DFT results

the reaction RhO(EtCp)* → Rh(EtCp)* + O* on Rh(111) was studied in rev-vdW-DF2 (remark: this method missed its lab check), where its intrinsic activation energy of the surface step, from the adsorbed reactant equals 0.14 eV. Within RPBE//rev-vdW-DF2, the splitting of adsorbed H2 into 2 adsorbed hydrogen atoms on the ruthenium (0001) surface carrying 1.3 cyclopentadienyl groups per square nanometer (1.59 nm² surface supercell) is found to have an intrinsic activation energy of the surface step, from the adsorbed reactant of 0.01 eV, a reverse barrier height, Eb,rev, from products at infinite separation on the surface of 0.73 eV and a transition-state energy relative to the gas-phase reactant of -0.20 eV. CH2CHCCH* dissociation to CH2CHCC* + H* at the (110) surface of molybdenum was studied in RPBE//rev-vdW-DF2, where its intrinsic activation energy of the surface step, from the adsorbed reactant equals 1.17 eV and its transition-state energy relative to the gas-phase reactant equals -2.44 eV.